[r²SCAN] Fe3PdPt3Ni2 (space group Cm): density = 13.49 g/cm³, mean distance to the nearest neighbour = 2.582 Å, lattice constant a = 8.283 Å, lattice constant b = 3.830 Å, lattice constant c = 7.926 Å, β of the conventional cell = 107.1 °